Simulation summary

MgScS2I in I-4m2, -1.5% equibiaxial strain in (001) by GGA-PBEsol -> total energy per atom referenced to zero strain 2.141 meV/atom, mean in-plane stress (negative in compression) -0.857 GPa